First-principles data

[RPBE//rev-vdW-DF2] Cu(CF3C(O)CC(CF3)O) adsorbed on Al/Cu-terminated θ-CuAl2(101) (remark: the same calculation in rev-vdW-DF2 missed its lab check): ΔE_form, energy zero set by solid Cu and H₂O, CH₄, HF and H₂ gases = 11.25 eV
[r²SCAN] monoclinic zirconium dioxide, Cl-Sc pair (ClO–ScZr), defect charge +2, O site with CN = 3, host d(O–Zr) = 2.05–2.16 Å (remark: such values missed their lab check): initial-state O 1s core-level binding energy shift relative to the pristine crystal for an atom 3.1 Å from the defect center = 0.50 eV, initial-state O 1s core-level binding energy shift relative to the pristine crystal for an atom 3.2 Å from the defect center = 0.69 eV, ΔEB(O 1s) relative to the perfect crystal (initial state, mean of 2 atoms 3.4 Å from the defect centre) = 0.34 eV, initial-state O 1s core-level binding energy shift relative to the pristine crystal for an atom 3.5 Å from the defect center = 0.29 eV, initial-state O 1s core-level binding energy shift relative to the pristine crystal for an atom 4.6 Å from the defect center = 0.50 eV, initial-state O 1s core-level binding energy shift relative to the pristine crystal for an atom 5.0 Å from the defect center = 0.72 eV
[r²SCAN] silicon (Si), Bi-Ni pair (Bi_Si–Niᵢ), N↑ − N↓ equivalent to 0 μB at q = +1 and 1 μB at q = 0 (remark: the pair isn't bound at some charges; depends on the cell's size; this method missed its lab check): charge-state transition level (+/0) referenced to the VBM = 0.69 eV, charge-state transition level (+/0) under the CBM = 0.08 eV
[PBEsol on r2SCAN+rVV10 geometries] a shorted capacitor of polar (Pca21) Hf0.5Zr0.5O2 (001) between Mo(110) electrodes, 8 cation planes thick, ordered alloy, bcc Mo strained to fit the film, abrupt single-domain model, polarization counted from cubic fluorite, with Mg in place of all the outermost cations and 1 O removed for each outermost cation at its top interface (remark: not checked against measurements): ferroelectric modulation of the two-interface mean electron barrier (P↑ minus P↓) = 0.07 eV, energy of the up-polarized state relative to the down-polarized state = -0.25 J/m^2
[r2SCAN+rVV10] amorphous InGaZnO4, reaction Zn-O + H2S → Zn-SH + H-O of one molecule with one Zn-O bond, at one 2 Å bond picked for a low transition state, with the attacked Zn bonded to 4 O, and the leaving O to 1 Ga, 2 Zn and 1 In at angles of 111°, 120° and 122° to the bond (remark: this method missed its lab check on reaction energies; a learned potential made the glass; other bonds change too; the search is unsure in glasses with a metal; the molecule falls apart with next to no barrier): energy of reaction from the separated gas molecule and glass, negative when energetically favored = 0.25 eV
[r2SCAN+rVV10] isolated Hf adatom at a close-packed step edge of Al(100) (remark: this method missed its lab check on barriers; the adatom is metastable, as it's lower once it enters or rearranges the surface; it may sink or react before it hops): Ea for hopping along the step foot = 0.274 eV, E_hop for descent over the step (from the upper edge) = 1.852 eV, step-descent barrier by exchange, from the upper step edge = 0.095 eV
[rev-vdW-DF2] reaction Si2H6* → 2 SiH3* on Ni/Si-terminated NiSi(111) precovered with 1.9 dmap per nm², 1.54 nm² cell, dmap: 1-dimethylamino-2-propoxide (remark: this method missed its lab check on clean surfaces' barriers; the layer has a lower arrangement that the search missed): transition-state energy relative to the separately adsorbed products = 1.91 eV, apparent activation energy relative to the gas-phase reactant = 0.05 eV
[r²SCAN] MgO (Fm-3m), C on O's site, charge +4, C3v symmetry, local vibrational mode: the highest of 2 (remark: its lab check passed, but had no case like this): change in harmonic wavenumber when the defect's carbon-12 atom is replaced by carbon-13 = -27.5 cm^-1
[HSE06 ΔSCF on r2SCAN+rVV10 geometries] hydroxylated (0001) surface of α-Al₂O₃ with a bridging OH density of 15.3 nm⁻², C atom (in C10H14IrO4; bonded to 3 H and C; C-C 1.50 Å; one of 2 alike) of the adsorbed product of the step O-H* + Ir(acac)3 → O-Ir(acac)2* + Hacac, at a coverage of 0.73/nm² (remark: not checked against measurements; the product may have lower forms): core-level C 1s binding-energy shift (relative to C bonded to 3 H and C in gaseous Ir(acac)3) = -0.83 eV
[r2SCAN ΔSCF on r2SCAN+rVV10 geometries] fluorinated monoclinic HfO2(-111), with 18.3 F per nm², C atom (bonded to 3 H and C; C-C 1.52 Å) of intact adsorbed Hf(NEtMe)4, coverage 0.76 per nm² (remark: its lab check passed, but had no case like this; the surface is metastable, as it has a lower form; a bond of the surface opens): binding energy Eb of the carbon 1s level with respect to the vacuum level of the surface without adsorbates (calibrated to one measured line) = 291.77 eV
[B3LYP-D4/C-PCM with no outer waters] [Ta(C₂O₄)₂(OH)₂(H₂O)]- in aqueous media, pentagonal bipyramidal, singlet, ligand bound by 4 carboxyl O; ligand, in any protonation state: oxalate: highest harmonic vibrational frequency = 3808 cm^-1
[r2SCAN+rVV10] one P atom on free-standing monolayer h-BN with a four-atom hole (one N and its three neighbours) whose 6 rim atoms are replaced by O (remark: r2SCAN+rVV10 missed the one such barrier measured): transition-state energy for permeation relative to the free atom = 1.78 eV, ΔETS (permeation, pristine-sheet adatom reference) = 1.92 eV
[r²SCAN] amorphous In-Ga-Zn-O (In:Ga:Zn = 1:3:6), O atom (bonded to 2 Ga and 1 Zn; to 2 Ga and 2 Zn without the defect; 1.92 Å from the defect) at an O vacancy (charge +2; the missing O was bonded to 1 Ga and 3 Zn; nearest metals Ga at 2.0 Å, Zn at 2.1 Å, Zn at 2.7 Å, Zn at 2.8 Å and Ga at 3.4 Å) (remark: not checked against measurements; a learned potential made the glass; without the cell's charged background, about 0.2 eV higher per unit of positive charge; with the core hole its sign may differ): initial-state contribution to the O 1s binding energy shift from the average over O atoms in the defect-free film = 0.35 eV, initial-state contribution to the O 1s binding energy shift, referenced to the same atom with no defect present = 0.40 eV
[r2SCAN+rVV10] rutile TiO2 with 1 Ga for Ti and 1 Sb for Ti in 16 formula units, lowest arrangement found, stress-free, space group Fmm2, the ideal rutile cell's axes a ≤ b (remark: not checked against measurements): unit-cell edge length a = 4.589 Å, unit-cell edge length b = 4.589 Å, lattice parameter c = 2.962 Å, volume per formula unit = 31.19 Å^3, maximum deviation of the cell angles from 90° = 0.1 degrees
[HSE06 ΔSCF] model 4 of SiO₂ on polar 4H-SiC surfaces, C atom (bonded to 1 C at 1.65 Å and 3 Si at 1.91 to 1.94 Å; 1.3 Å from the defect's centre; 1.3 Å into the 4H-SiC from the interface at the Si face (0001) of 4H-SiC) at a regular C-C bond with added O (charge 0; 0.5 Å into the 4H-SiC from the interface at the Si face (0001) of 4H-SiC) in a stack (remark: atoms' shifts narrowly missed their lab check; one small model of the interface; a bond of the stack has broken; the named bond stays whole, and another breaks): C 1s core-level shift relative to the same atom in the defect-free structure = -0.06 eV
[rev-vdW-DF2] the reaction Rh(CH2CHCH2)(CO)2* → Rh(CO)2* + CH2CHCH2* on Si-terminated MnP-type RhSi(011) (axes b < a < c) precovered with 7.6 CH3 per nm², 1.58 nm² cell (remark: this method missed its lab check on clean surfaces' barriers; the saddle has no imaginary mode on a rigid slab; the layer rearranges into a higher form than its reference, and a lower one may exist; the search may have missed a lower arrangement of the layer): apparent activation energy relative to the gas-phase reactant = -0.45 eV, change in transition-state energy from the clean surface, with both energies relative to the gas = 2.22 eV
[r2SCAN on HSE06 geometries] bixbyite yttria, Hf-vacancy pair (HfY–VY), charge -1, spin 1/2, on the Y site with 6 O at a mean 2.28 Å and the Y site with 6 O at a mean 2.28 Å, about C1 symmetry, nucleus: O with 3 Y at 2.28 to 2.40 Å, with the most spin (remark: this charge is never the stable one; in a test radical the isotropic part was over 25% off the all-electron value): ¹⁷O Fermi contact term = -84.9 MHz, axial component of the ¹⁷O hyperfine tensor, (A∥ − A_iso)/2 = -114 MHz
[r²SCAN] amorphous In-Ga-Zn-O (In:Ga:Zn = 3:1:1), In atom (bonded to 6 O; 3.44 Å from the defect) at an O vacancy holding one H (charge -1; as H on metal; the missing O was bonded to 2 In and 2 Zn; nearest metals Zn at 1.9 Å, In at 2.2 Å, In at 2.3 Å, Zn at 2.3 Å and Zn at 3.0 Å) (remark: such values missed their lab check, which had only other elements; a learned potential made the glass; it may ionize in a larger cell; metals trap two of the electrons, and in HSE06 such forms are almost never as stable as charge +1): quadrupole coupling constant C_Q of ¹¹⁵In = -253 MHz, asymmetry parameter η of the electric field gradient tensor = 0.38
[optB88-vdW//rev-vdW-DF2] Ti(N(CH3)2)3Cp adsorbed on Si-terminated C54-TiSi2(111) precovered with 8.8 Cl per nm², A = 1.82 nm² (remark: the same calculation in rev-vdW-DF2 missed its lab check on clean surfaces; may include a further rebuilding of the surface; it binds differently on the clean surface): change in adsorbate binding energy from the clean surface (positive = weakened, negative = strengthened) = 0.35 eV
[r2SCAN ΔSCF] non-crystalline Ga₂O₃, O atom (neighbours Ga at 1.85 Å (which has 4 O), Ga at 1.87 Å (4 O), Ga at 1.95 Å (5 O); 3.12 Å from the defect) at an O vacancy (charge 0; the missing O was bonded to 3 Ga; nearest metals Ga at 1.6 Å, Ga at 1.7 Å, Ga at 1.8 Å, Ga at 3.2 Å and Ga at 3.4 Å) (remark: not checked against measurements; a learned potential made the glass): O 1s core-level binding energy shift relative to the O average in the defect-free film = 0.00 eV
[r²SCAN] amorphous In-Ga-Zn-O (In:Ga:Zn = 2:3:1), O atom (neighbours Ga at 1.86 Å (which has 4 O), Ga at 1.87 Å (3 O), In at 2.35 Å (5 O); 3.45 Å from the defect) at an O vacancy holding one H (charge 0; as H on metal; the missing O was bonded to 3 In; nearest metals In at 2.0 Å, In at 2.1 Å, Ga at 2.4 Å, In at 2.6 Å and Ga at 3.1 Å) (remark: a learned potential made the glass; it may ionize in a larger cell; this form is never the stable one in HSE06): local s spin magnetization inside the PAW sphere = 0.006 electrons, p spin population ρp inside the atom's PAW sphere = 0.090 electrons
[LAK with a full core hole on r2SCAN geometries] amorphous In-Zn oxide (In:Zn = 1:3), O atom (neighbours Zn at 1.85 Å (which has 3 O), Zn at 1.89 Å (4 O), Zn at 1.89 Å (4 O); 3.74 Å from the defect) at an O vacancy (charge 0; the missing O was bonded to 1 In and 3 Zn; nearest metals Zn at 1.8 Å, Zn at 1.9 Å, In at 2.2 Å, Zn at 2.8 Å and Zn at 3.4 Å), 1 eV broadening, energy scale calibrated to ZnO's measured peak (remark: not checked against measurements; a learned potential made the glass): peak absorption cross section at the oxygen K edge (1st peak out of 4) = 0.95 Mb, peak absorption cross section at the oxygen K edge (2nd peak out of 4) = 0.86 Mb, O K-edge XANES peak cross-section (peak 3 of 4) = 0.47 Mb, maximum cross-section of the 4th of 4 peaks in the O K-edge absorption spectrum = 0.40 Mb
[r²SCAN] niobium phosphide (NbP) (I4₁md), suspended (112)-oriented film, 0.66 nm in thickness,, 6 atomic planes, different top and bottom terminations (top: Nb), ordered array of 3.4 F adatoms per nm² on the upper surface (remark: magnetic here, unlike the bulk, perhaps spuriously; functionals differ widely on its moments; another spin state competes): maximum magnetic moment per atomic site = 0.40 μ_B, lowest site magnetic moment (largest moment taken as positive) = -0.02 μ_B, net total of the atom-resolved magnetic moments (13-atom cell) = 0.70 μ_B
[HSE] β-silicon nitride, Hg-for-Si substitution (HgSi), charge -3, spin 1/2, about Cs symmetry, nucleus: N with 3 Si at 1.72 to 1.77 Å, 3.09 Å from the atom with the most spin, mean of 2 alike (remark: this charge is never the stable one): p contribution to the site's PAW-sphere spin magnetisation = 0.009 electrons